DFT results

Task: estimate the DFT-LDA result for the (101) TlSe-type thallium monosulfide surface (d_slab = 5.1 Å).
Answer: ionization potential (IP) 5.16 eV

Task: estimate the r2SCAN+D3(BJ) result for Sc4Mo4B3C3 (#2) (remark: doubtful: it includes the strain energy of another functional's geometry).
Answer: energy relative to the composition-weighted average of Sc2Mo2C3 and Sc2Mo2B3 in their C2/m forms 9.743 meV atom⁻¹

Task: estimate the r²SCAN result for Ag2In2Se3S (#7).
Answer: V/N 27.2 Å3/atom

Q: What does HSE give for neutral P_i in Al7P2As5 (#119) (calculated in a cell of 70 atoms)?
A: The largest displacement of a host atom is 0.923 Å.